NbTi5C5 in Cm, #8
functional: r²SCAN+rVV10
volume: 11.2 Å³ per atom

La3YSe6 in R-3
functional: r²SCAN+rVV10
volume: 32.4 Å³ per atom